Compound  Case  Theory  Remark  Em along [0 0 1] [eV]
β-silicon nitride  Ti interstitial migration, q=+2, unpaired electrons: 2  DFT-HSE06  this method missed its lab check  0.70